Calculated properties

Compound; Space group; Method; Result
CuMn2O5; C2/c; r2SCAN+U; "mass density 5.44 g cm⁻³; formation energy ΔE_cp relative to the most competing phases 82 meV atom⁻¹"
Co6Fe; R-3, No. 148; r²SCAN; B_0 209 GPa